Compound & Symmetry & Method & Remark & Compression modulus [GPa] \\
\hline
Pd3Al5 & Pmmm, orthorhombic & EAM (force field) & doubtful: it relaxed to a cell whose proportions differ from the given one's by over 8% & 112 \\